Simulation summary

compound, space group, functional, E_f [eV atom⁻¹]
stannite Cu2CoGeSe4, -, r2SCAN, -0.3
tetragonal Y3Cu2, P4/mbm, r2SCAN, -0.1